First-principles data

According to r²SCAN+rVV10, Fr2KHoCl6 (Fm-3m) has an E_form of -2.5 eV per atom.